{"compound": "dissociation step *CH₂NH → *CH₂ + *NH on the (111) facet of Ni", "method": "rev-vdW-DF2", "C-N distance in the transition state (breaking bond) [Å]": 1.87, "magnitude of the transition state's imaginary frequency (rigid slab) [cm-1]": 553, "net Bader charge on the adsorbate in the transition state [e]": -0.73, "zero-point correction to the forward barrier [eV]": -0.09}